Crystal & Theory & Remark & E_seg relative to the most stable bulk W site (negative = bound) [eV] \\
\hline
C diffusion along the Σ5 (210)[001] symmetric tilt grain boundary in bcc W & RPBE & the same calculation in r2SCAN missed its lab check & -2.61 \\